Calculated properties

Crystal, Case, Theory, Remark, Result
oxidation of the Ga–As bond in the GaAs cluster model GaCl2(H2O)-AsH2 by Br2 in aqueous solution, "3 further explicit waters, etchant at 1 mol/L, multistep oxidation", r2SCAN-D4/SMD//B3LYP-D4, this method missed its lab check; includes the metal's uptake of water; the metal may hold too few waters, "Gibbs energy of the reactant complex relative to the separated reactants (25 °C) 0.6 kJ/mol; Gibbs energy of the first transition state relative to the separated reactants (As-Br forms and Br-Br breaks, 25 °C) 11.0 kJ/mol; Gibbs energy of the first intermediate relative to the separated reactants (with the bond whole and no new group other than water on the metal after the oxidant has split, 25 °C) -119.9 kJ/mol; Gibbs energy of the second transition state relative to the separated reactants (As-O forms, As-Br breaks and H transfer, 25 °C) -27.5 kJ/mol; Gibbs energy of the second intermediate relative to the separated reactants (with the bond whole and no new group other than water on the metal after the oxidant has split, 25 °C) -131.3 kJ/mol; Gibbs energy of the third intermediate relative to the separated reactants (with the bond whole and no new group other than water on the metal after the oxidant has split, 25 °C) -138.4 kJ/mol"
"aqueous Ge(GeH3)2(OH)–H + H2O reaction (Ge–H cleavage, germanium cluster model)", "3 further explicit waters, in pure water, direct path with no adduct", ωB97M-V/SMD//B3LYP-D4, this method missed its lab check, "Gibbs energy of the reactant complex relative to the separated reactants (25 °C) 13.2 kJ/mol; Gibbs energy of the transition state relative to the separated reactants (Ge-O forms, Ge-H breaks and 3 H transfers, 25 °C) 160.9 kJ/mol; Gibbs energy of the product complex relative to the separated reactants (25 °C) -4.1 kJ/mol"
water-induced splitting of the Si–N linkage of Si(NH2)2F-NHSiH3 (a molecular model of silicon nitride) in aqueous media, "no further explicit waters, etchant at 1 mol/L, associative path", ωB97M-V/C-PCM//B3LYP-D4, this method missed its lab check, "Gibbs energy of the reactant complex relative to the separated reactants (25 °C) 11.8 kJ/mol; Gibbs energy of the first transition state relative to the separated reactants (Si-O forms and H transfer, 25 °C) 84.7 kJ/mol; Gibbs energy of the first intermediate relative to the separated reactants (adduct, 25 °C) -29.8 kJ/mol; Gibbs energy of the second transition state relative to the separated reactants (H transfer, 25 °C) 93.0 kJ/mol; Gibbs energy of the second intermediate relative to the separated reactants (adduct, 25 °C) 50.4 kJ/mol; Gibbs energy of the third transition state relative to the separated reactants (Si-N breaks, 25 °C) 55.2 kJ/mol"
aqueous cleavage of the Si-O bond of Si(CH=CH2)(OH)2-OSiH3 (a cluster model of a low-k film or a silane's monolayer) by HF, "3 further explicit waters, etchant at 1 mol/L, associative path", ωB97M-V/SMD//B3LYP-D4, this method missed its lab check, "Gibbs energy of the reactant complex relative to the separated reactants (25 °C) 19.8 kJ/mol; Gibbs energy of the first transition state relative to the separated reactants (Si-F forms and 2 H transfers, 25 °C) 53.4 kJ/mol; Gibbs energy of the first intermediate relative to the separated reactants (adduct, 25 °C) 47.5 kJ/mol; Gibbs energy of the second intermediate relative to the separated reactants (adduct, 25 °C) 42.3 kJ/mol; Gibbs energy of the product complex relative to the separated reactants (25 °C) 10.5 kJ/mol"
the aqueous cleavage of the Si-N bond of SiH(OH)2-NHSiH3 (a cluster model of silicon nitride) by HF with H3O⁺, "3 further explicit waters, etchant at 1 mol/L, its parts already together, associative path", LC-ωPBE-D3(BJ)/SMD//B3LYP-D4, this method missed its lab check, "Gibbs energy of the reactant complex relative to the separated reactants (25 °C) 21.1 kJ/mol; Gibbs energy of the first transition state relative to the separated reactants (Si-F forms and H transfer, 25 °C) 29.8 kJ/mol; Gibbs energy of the intermediate relative to the separated reactants (adduct, 25 °C) -28.0 kJ/mol; Gibbs energy of the second transition state relative to the separated reactants (Si-N breaks, 25 °C) -13.4 kJ/mol; Gibbs energy of the product complex relative to the separated reactants (25 °C) -60.6 kJ/mol"
"reaction in water in which H2O2, acting with the H3O⁺ cation, oxidizes the Ga–As bond of Ga(OH)2(H2O)-AsH2 (a molecular model of GaAs)", "3 further explicit waters, etchant at 1 mol/L, its parts already together, multistep oxidation", LC-ωPBE-D3(BJ)/SMD//B3LYP-D4, this method missed its lab check; includes the metal's uptake of water; the metal may hold too few waters, "Gibbs energy of the reactant complex relative to the separated reactants (25 °C) -32.8 kJ/mol; Gibbs energy of the first transition state relative to the separated reactants (As-O forms, O-O breaks and H transfer, 25 °C) 103.7 kJ/mol; Gibbs energy of the first intermediate relative to the separated reactants (with the bond whole and no new group other than water on the metal after the oxidant has split, 25 °C) -292.3 kJ/mol; Gibbs energy of the second intermediate relative to the separated reactants (with the bond whole and no new group other than water on the metal after the oxidant has split, 25 °C) -327.9 kJ/mol; Gibbs energy of the third transition state relative to the separated reactants (Ga-As breaks, 25 °C) -292.6 kJ/mol; Gibbs energy of the product complex relative to the separated reactants (25 °C) -353.2 kJ/mol"
aqueous cleavage of the Si-N bond of Si(SiH3)(NH2)2-NHSiH3 (a cluster model of silicon-rich nitride) by water (helped by H3PO4), "3 further explicit waters, etchant at 1 mol/L, associative path", PBE0-D3(BJ)/SMD//B3LYP-D4, this method missed its lab check, "Gibbs energy of the reactant complex relative to the separated reactants (25 °C) -9.7 kJ/mol; Gibbs energy of the first transition state relative to the separated reactants (Si-O forms, 25 °C) 25.9 kJ/mol; Gibbs energy of the first intermediate relative to the separated reactants (adduct, 25 °C) -5.1 kJ/mol; Gibbs energy of the second transition state relative to the separated reactants (2 H transfers, 25 °C) -6.8 kJ/mol; Gibbs energy of the second intermediate relative to the separated reactants (adduct, 25 °C) -54.2 kJ/mol; Gibbs energy of the third transition state relative to the separated reactants (H transfer, 25 °C) -18.9 kJ/mol"
water-induced Si–O bond scission in aqueous SiF3-OSi(OH)3 (a molecular model of SiO2), "3 further explicit waters, in pure water, associative path", DLPNO-CCSD(T)/CBS//B3LYP-D4 plus ωB97M-V/SMD solvation, this method missed its lab check, "Gibbs energy of the reactant complex relative to the separated reactants (25 °C) 12.5 kJ/mol; Gibbs energy of the first transition state relative to the separated reactants (Si-O forms, 25 °C) 27.6 kJ/mol; Gibbs energy of the first intermediate relative to the separated reactants (adduct, 25 °C) 16.1 kJ/mol; Gibbs energy of the second intermediate relative to the separated reactants (adduct, 25 °C) 21.6 kJ/mol; Gibbs energy of the third transition state relative to the separated reactants (H transfer, 25 °C) 42.0 kJ/mol; Gibbs energy of the third intermediate relative to the separated reactants (adduct, 25 °C) 36.5 kJ/mol"
Si–C bond cleavage in the SiC or SiCO cluster model Si(CH2SiH3)F2-CH2SiH3 by HF2⁻ in aqueous solution, "3 further explicit waters, etchant at 1 mol/L, associative path", PBE0-D3(BJ)/SMD//B3LYP-D4, this method missed its lab check, "Gibbs energy of the reactant complex relative to the separated reactants (25 °C) 29.8 kJ/mol; Gibbs energy of the first transition state relative to the separated reactants (Si-F forms, 25 °C) 49.6 kJ/mol; Gibbs energy of the intermediate relative to the separated reactants (adduct, 25 °C) 34.1 kJ/mol; Gibbs energy of the second transition state relative to the separated reactants (Si-C breaks and H transfer, 25 °C) 145.2 kJ/mol; Gibbs energy of the product complex relative to the separated reactants (25 °C) -72.8 kJ/mol"
aqueous cleavage of the Si-O bond of Si(CH2SiH3)(OH)2-OSiH3 (a cluster model of a low-k film or a silane's monolayer) by water, "3 further explicit waters, in pure water, associative path", ωB97M-V/SMD//B3LYP-D4, this method missed its lab check, "Gibbs energy of the reactant complex relative to the separated reactants (25 °C) 13.1 kJ/mol; Gibbs energy of the intermediate relative to the separated reactants (adduct, 25 °C) 102.1 kJ/mol; Gibbs energy of the product complex relative to the separated reactants (25 °C) 27.9 kJ/mol"
the aqueous cleavage of the Ge-Ge bond of Ge(GeH3)(OH)2-GeH3 (a cluster model of germanium) by water, "3 further explicit waters, in pure water, associative path", r2SCAN-D4/SMD//B3LYP-D4, this method missed its lab check, "Gibbs energy of the reactant complex relative to the separated reactants (25 °C) 3.0 kJ/mol; Gibbs energy of the first intermediate relative to the separated reactants (adduct, 25 °C) 87.3 kJ/mol; Gibbs energy of the second transition state relative to the separated reactants (Ge-Ge breaks, 25 °C) 122.1 kJ/mol; Gibbs energy of the second intermediate relative to the separated reactants (with the bond broken and a new group on the center, 25 °C) 115.0 kJ/mol; Gibbs energy of the product complex relative to the separated reactants (25 °C) 4.0 kJ/mol"
Si–O scission in Si(OH)3-OH by H2F3⁻(aq), "3 further explicit waters, etchant at 1 mol/L, associative path", ωB97M-V/SMD//B3LYP-D4, this method missed its lab check, "Gibbs energy of the reactant complex relative to the separated reactants (25 °C) 16.3 kJ/mol; Gibbs energy of the first transition state relative to the separated reactants (Si-F forms and H transfer, 25 °C) 45.7 kJ/mol; Gibbs energy of the intermediate relative to the separated reactants (adduct, 25 °C) 14.0 kJ/mol; Gibbs energy of the second transition state relative to the separated reactants (Si-O breaks, 25 °C) 19.3 kJ/mol; Gibbs energy of the product complex relative to the separated reactants (25 °C) -11.7 kJ/mol"
NH3-facilitated water attack on cluster-modeled SiO2 (Si(OH)2F-OSi(OH)3) with Si-O bond rupture in an aqueous medium, "3 further explicit waters, etchant at 1 mol/L, associative path", r2SCAN-D4/SMD//B3LYP-D4, this method missed its lab check, "Gibbs energy of the reactant complex relative to the separated reactants (25 °C) -17.0 kJ/mol; Gibbs energy of the first transition state relative to the separated reactants (Si-O forms, 25 °C) 27.1 kJ/mol; Gibbs energy of the first intermediate relative to the separated reactants (adduct, 25 °C) 21.5 kJ/mol; Gibbs energy of the second transition state relative to the separated reactants (2 H transfers, 25 °C) 17.1 kJ/mol; Gibbs energy of the second intermediate relative to the separated reactants (adduct, 25 °C) -7.6 kJ/mol; Gibbs energy of the third transition state relative to the separated reactants (Si-O breaks, 25 °C) 24.6 kJ/mol"
reaction in water in which H2O2 oxidizes the Si–H bond of Si(SiH3)2(OH)–H (a molecular model of silicon), "3 further explicit waters, etchant at 1 mol/L, multistep oxidation", PBE0-D3(BJ)/SMD//B3LYP-D4, this method missed its lab check, "Gibbs energy of the reactant complex relative to the separated reactants (25 °C) 19.9 kJ/mol; Gibbs energy of the first transition state relative to the separated reactants (Si-O forms and 3 H transfers, 25 °C) 79.2 kJ/mol; Gibbs energy of the intermediate relative to the separated reactants (adduct, 25 °C) 38.2 kJ/mol; Gibbs energy of the second transition state relative to the separated reactants (H-O forms, Si-H breaks, O-O breaks and 2 H transfers, 25 °C) 109.1 kJ/mol; Gibbs energy of the product complex relative to the separated reactants (25 °C) -416.9 kJ/mol"
aqueous cleavage of the Si-N bond of Si(NHSiH3)2F-NHSiH3 (a cluster model of silicon nitride) by HO2⁻ (keeping its O-O bond), "3 further explicit waters, etchant at 1 mol/L, associative path", ωB97M-V/C-PCM//B3LYP-D4, this method missed its lab check, "Gibbs energy of the reactant complex relative to the separated reactants (25 °C) 21.5 kJ/mol; Gibbs energy of the first transition state relative to the separated reactants (Si-O forms, 25 °C) 34.5 kJ/mol; Gibbs energy of the first intermediate relative to the separated reactants (adduct, 25 °C) -20.4 kJ/mol; Gibbs energy of the second intermediate relative to the separated reactants (adduct, 25 °C) 25.2 kJ/mol; Gibbs energy of the third transition state relative to the separated reactants (Si-N breaks, 25 °C) 24.6 kJ/mol; Gibbs energy of the product complex relative to the separated reactants (25 °C) -39.9 kJ/mol"
hydrolytic Si–F bond cleavage by aqueous acid (H3O⁺) in the Si(SiH3)3–F cluster model of halogen-etched Si, "no further explicit waters, etchant at 1 mol/L, direct path with no adduct", ωB97M-V/C-PCM//B3LYP-D4, "this method missed its lab check; with so few waters the separated reactants lie too high, so the etchant seems too reactive", "Gibbs energy of the reactant complex relative to the separated reactants (25 °C) 18.0 kJ/mol; Gibbs energy of the transition state relative to the separated reactants (Si-O forms, Si-F breaks and H transfer, 25 °C) 162.6 kJ/mol; Gibbs energy of the product complex relative to the separated reactants (25 °C) 52.7 kJ/mol"
splitting of the Si–Si linkage in SiH2(SiH3)-SiH3 (a molecular model of silicon) by the combined action of HF and H3O⁺ in water, "3 further explicit waters, etchant at 1 mol/L, its parts already together, direct path with no adduct", ωB97M-V/C-PCM//B3LYP-D4, this method missed its lab check, "Gibbs energy of the reactant complex relative to the separated reactants (25 °C) 40.8 kJ/mol; Gibbs energy of the transition state relative to the separated reactants (Si-F forms, Si-Si breaks and 3 H transfers, 25 °C) 159.1 kJ/mol; Gibbs energy of the product complex relative to the separated reactants (25 °C) -45.6 kJ/mol"
acidic Si–O hydrolysis by H3O⁺(aq) in borosilicate glass modeled as the SiF3–OB(OH)2 cluster, "3 further explicit waters, etchant at 1 mol/L, associative path", ωB97M-V/SMD//B3LYP-D4, "this method missed its lab check; probably too high, as the hydronium must stay beside the bond", "Gibbs energy of the reactant complex relative to the separated reactants (25 °C) 35.6 kJ/mol; Gibbs energy of the first intermediate relative to the separated reactants (adduct, 25 °C) 39.1 kJ/mol; Gibbs energy of the second transition state relative to the separated reactants (Si-O forms, 25 °C) 65.4 kJ/mol; Gibbs energy of the second intermediate relative to the separated reactants (adduct, 25 °C) 49.0 kJ/mol; Gibbs energy of the third intermediate relative to the separated reactants (adduct, 25 °C) 49.4 kJ/mol; Gibbs energy of the fourth transition state relative to the separated reactants (Si-O breaks and H transfer, 25 °C) 61.1 kJ/mol"
silicon nitride wet-etch step in which aqueous H3O⁺ breaks the Si-N bond of the model cluster Si(OH)3-NH2 by acid hydrolysis, "4 further explicit waters, etchant at 1 mol/L, associative path", r2SCAN-D4/SMD//B3LYP-D4, this method missed its lab check, "Gibbs energy of the reactant complex relative to the separated reactants (25 °C) -21.0 kJ/mol; Gibbs energy of the first transition state relative to the separated reactants (Si-O forms, 25 °C) -6.0 kJ/mol; Gibbs energy of the first intermediate relative to the separated reactants (adduct, 25 °C) -25.8 kJ/mol; Gibbs energy of the second intermediate relative to the separated reactants (adduct, 25 °C) -16.3 kJ/mol; Gibbs energy of the third transition state relative to the separated reactants (Si-N breaks, 25 °C) -1.9 kJ/mol; Gibbs energy of the product complex relative to the separated reactants (25 °C) -82.2 kJ/mol"
the aqueous oxidation of the Si-H bond of SiHF2-H by peracetic acid, "3 further explicit waters, etchant at 1 mol/L, multistep oxidation", LC-ωPBE-D3(BJ)/SMD//B3LYP-D4, this method missed its lab check, "Gibbs energy of the reactant complex relative to the separated reactants (25 °C) 28.8 kJ/mol; Gibbs energy of the first transition state relative to the separated reactants (Si-O forms and H transfer, 25 °C) 26.7 kJ/mol; Gibbs energy of the intermediate relative to the separated reactants (adduct, 25 °C) 28.0 kJ/mol; Gibbs energy of the second transition state relative to the separated reactants (H-O forms, Si-H breaks, O-O breaks and H transfer, 25 °C) 95.7 kJ/mol; Gibbs energy of the product complex relative to the separated reactants (25 °C) -441.1 kJ/mol"
Si–H oxidation reaction of SiHF2-H with the HO2⁻ ion in aqueous solution, "3 further explicit waters, etchant at 1 mol/L, multistep oxidation", PBE0-D3(BJ)/SMD//B3LYP-D4, this method missed its lab check, "Gibbs energy of the reactant complex relative to the separated reactants (25 °C) 21.6 kJ/mol; Gibbs energy of the first intermediate relative to the separated reactants (adduct, 25 °C) -52.4 kJ/mol; Gibbs energy of the second intermediate relative to the separated reactants (adduct, 25 °C) 7.0 kJ/mol; Gibbs energy of the third transition state relative to the separated reactants (Si-O forms and Si-O breaks, 25 °C) 27.8 kJ/mol; Gibbs energy of the third intermediate relative to the separated reactants (adduct, 25 °C) 4.9 kJ/mol; Gibbs energy of the fourth transition state relative to the separated reactants (4 H transfers, 25 °C) 11.7 kJ/mol"
OH⁻ pathway for Si–N cleavage of the SiO_xN_y model cluster Si(OSiH3)(NH2)2-NHSiH3 in water, "3 further explicit waters, etchant at 1 mol/L, associative path", r2SCAN-D4/SMD//B3LYP-D4, this method missed its lab check, "Gibbs energy of the reactant complex relative to the separated reactants (25 °C) 22.1 kJ/mol; Gibbs energy of the first transition state relative to the separated reactants (Si-O forms, 25 °C) 51.4 kJ/mol; Gibbs energy of the first intermediate relative to the separated reactants (adduct, 25 °C) 13.1 kJ/mol; Gibbs energy of the second transition state relative to the separated reactants (H transfer, 25 °C) 39.5 kJ/mol; Gibbs energy of the second intermediate relative to the separated reactants (adduct, 25 °C) 45.4 kJ/mol; Gibbs energy of the product complex relative to the separated reactants (25 °C) -27.2 kJ/mol"
"the aqueous oxidation of the Si-Si bond of SiF-Si at a corner of a ten-atom cage cut from silicon and capped with H, as on a (111) face (a cluster model of silicon) by H2O2", "3 further explicit waters, etchant at 1 mol/L, multistep oxidation", r2SCAN-D4/SMD//B3LYP-D4, this method missed its lab check, "Gibbs energy of the reactant complex relative to the separated reactants (25 °C) 28.6 kJ/mol; Gibbs energy of the intermediate relative to the separated reactants (adduct, 25 °C) 54.1 kJ/mol; Gibbs energy of the second transition state relative to the separated reactants (Si-O forms, Si-Si breaks, O-O breaks and 2 H transfers, 25 °C) 42.9 kJ/mol; Gibbs energy of the product complex relative to the separated reactants (25 °C) -465.5 kJ/mol"
aqueous Si(SiH3)F2-SiH3 + H3O⁺ reaction (acid hydrolysis of the Si–Si bond in a cluster model of silicon), "3 further explicit waters, etchant at 1 mol/L, direct path with no adduct", PBE0-D3(BJ)/SMD//B3LYP-D4, "this method missed its lab check; probably too high, as the hydronium must stay beside the bond", "Gibbs energy of the reactant complex relative to the separated reactants (25 °C) 37.6 kJ/mol; Gibbs energy of the transition state relative to the separated reactants (Si-O forms, Si-Si breaks and H transfer, 25 °C) 152.2 kJ/mol; Gibbs energy of the product complex relative to the separated reactants (25 °C) -59.0 kJ/mol"
"aqueous Ge(OH)3-OGeH3 + HCl reaction (Ge–O cleavage, GeO2 cluster model)", "3 further explicit waters, etchant at 1 mol/L, its parts already together, associative path", ωB97M-V/SMD//B3LYP-D4, this method missed its lab check, "Gibbs energy of the reactant complex relative to the separated reactants (25 °C) 9.9 kJ/mol; Gibbs energy of the first transition state relative to the separated reactants (Ge-Cl forms and H transfer, 25 °C) 12.6 kJ/mol; Gibbs energy of the intermediate relative to the separated reactants (adduct, 25 °C) 10.1 kJ/mol; Gibbs energy of the second transition state relative to the separated reactants (Ge-O breaks, 25 °C) 25.6 kJ/mol; Gibbs energy of the product complex relative to the separated reactants (25 °C) 16.6 kJ/mol"
W-O bond breaking by H2PO4⁻(aq) in WO3 modeled as a WO2(OH)-OWO2OH cluster, "3 further explicit waters, etchant at 1 mol/L, a path on which the metal first binds the new group", ωB97M-V/C-PCM//B3LYP-D4, "this method missed its lab check; includes the metal's uptake of water; the metal may hold too few waters; forms with a further bridge, which can be much lower, were left out", "Gibbs energy of the reactant complex relative to the separated reactants (25 °C) -60.0 kJ/mol; Gibbs energy of the intermediate relative to the separated reactants (with the bond whole and a new group other than water on the metal, 25 °C) -118.4 kJ/mol; Gibbs energy of the second transition state relative to the separated reactants (W-O breaks, 25 °C) -65.8 kJ/mol; Gibbs energy of the product complex relative to the separated reactants (25 °C) -60.7 kJ/mol"
"aqueous cleavage of the Si-O bond of Si(CH3)-O at a corner of the cage Si4O6, whose other corners bear H (a cluster model of a low-k organosilicate) by HF", "3 further explicit waters, etchant at 1 mol/L, associative path", PBE0-D3(BJ)/SMD//B3LYP-D4, this method missed its lab check, "Gibbs energy of the reactant complex relative to the separated reactants (25 °C) 31.1 kJ/mol; Gibbs energy of the first transition state relative to the separated reactants (Si-F forms and H transfer, 25 °C) 60.5 kJ/mol; Gibbs energy of the intermediate relative to the separated reactants (adduct, 25 °C) 56.5 kJ/mol; Gibbs energy of the product complex relative to the separated reactants (25 °C) -49.0 kJ/mol"
aqueous cleavage of the B-O bond of B(OH)2-OH by H2O2 (keeping its O-O bond), "3 further explicit waters, etchant at 1 mol/L, associative path", DLPNO-CCSD(T)/CBS//B3LYP-D4 plus ωB97M-V/SMD solvation, this method missed its lab check, "Gibbs energy of the reactant complex relative to the separated reactants (25 °C) 27.9 kJ/mol; Gibbs energy of the first intermediate relative to the separated reactants (adduct, 25 °C) 69.4 kJ/mol; Gibbs energy of the second intermediate relative to the separated reactants (adduct, 25 °C) 50.5 kJ/mol; Gibbs energy of the third transition state relative to the separated reactants (B-O breaks, 25 °C) 56.9 kJ/mol; Gibbs energy of the product complex relative to the separated reactants (25 °C) 31.0 kJ/mol"
the aqueous oxidation of the Si-Si bond of Si(SiH3)(SnH3)(OH)-SiH3 (a cluster model of SiGeSn) by HO2⁻, "3 further explicit waters, etchant at 1 mol/L, multistep oxidation", ωB97M-V/C-PCM//B3LYP-D4, this method missed its lab check, "Gibbs energy of the reactant complex relative to the separated reactants (25 °C) -21.1 kJ/mol; Gibbs energy of the first transition state relative to the separated reactants (Si-O forms, 25 °C) 29.4 kJ/mol; Gibbs energy of the intermediate relative to the separated reactants (with the bond whole, 25 °C) 2.0 kJ/mol; Gibbs energy of the second transition state relative to the separated reactants (Si-O forms, Si-Si breaks, O-O breaks and 3 H transfers, 25 °C) 26.1 kJ/mol; Gibbs energy of the product complex relative to the separated reactants (25 °C) -535.4 kJ/mol"
B-N bond breaking by OH⁻(aq) in SiBN modeled as a B(OH)2-NHSiH3 cluster, "3 further explicit waters, etchant at 1 mol/L, associative path", LC-ωPBE-D3(BJ)/SMD//B3LYP-D4, this method missed its lab check, "Gibbs energy of the reactant complex relative to the separated reactants (25 °C) 7.8 kJ/mol; Gibbs energy of the first transition state relative to the separated reactants (B-O forms and H transfer, 25 °C) 60.8 kJ/mol; Gibbs energy of the first intermediate relative to the separated reactants (adduct, 25 °C) 17.1 kJ/mol; Gibbs energy of the second transition state relative to the separated reactants (H transfer, 25 °C) 33.8 kJ/mol; Gibbs energy of the second intermediate relative to the separated reactants (adduct, 25 °C) 32.9 kJ/mol; Gibbs energy of the third transition state relative to the separated reactants (B-N breaks, 25 °C) 39.0 kJ/mol"
aqueous cleavage of the Sn-O bond of Sn(CH3)(OH)2-OSn(OH)2CH3 (a cluster model of a tin-oxo resist) by F⁻, "3 further explicit waters, etchant at 1 mol/L, a path on which the metal first binds the new group", LC-ωPBE-D3(BJ)/SMD//B3LYP-D4, "this method missed its lab check; includes the metal's uptake of water; the metal may hold too few waters; forms with a further bridge, which can be much lower, were left out", "Gibbs energy of the reactant complex relative to the separated reactants (25 °C) 20.1 kJ/mol; Gibbs energy of the intermediate relative to the separated reactants (with the bond whole and a new group other than water on the metal, 25 °C) -24.2 kJ/mol; Gibbs energy of the second transition state relative to the separated reactants (Sn-O breaks, 25 °C) 12.1 kJ/mol; Gibbs energy of the product complex relative to the separated reactants (25 °C) 4.5 kJ/mol"
cleavage of the Ge–H bond in the SiGe cluster model GeH(SiH3)(OH)-H by aqueous F⁻, "3 further explicit waters, etchant at 1 mol/L, associative path", ωB97M-V/C-PCM//B3LYP-D4, this method missed its lab check, "Gibbs energy of the reactant complex relative to the separated reactants (25 °C) 25.6 kJ/mol; Gibbs energy of the first intermediate relative to the separated reactants (adduct, 25 °C) 35.5 kJ/mol; Gibbs energy of the second intermediate relative to the separated reactants (with the bond broken and a new group on the center, 25 °C) 139.8 kJ/mol; Gibbs energy of the third transition state relative to the separated reactants (H transfer, 25 °C) 143.2 kJ/mol; Gibbs energy of the product complex relative to the separated reactants (25 °C) 13.9 kJ/mol"